{"formula": "YNiRu2Ga4", "sg": "R-3m", "xc": "r²SCAN", "mean Bader basin volume (Y) [Å³]": 16.2, "mean Bader basin volume (Ni) [Å³]": 11.7, "mean Bader basin volume (Ru) [Å³]": 19.7, "mean Bader basin volume (Ga) [Å³]": 14.9}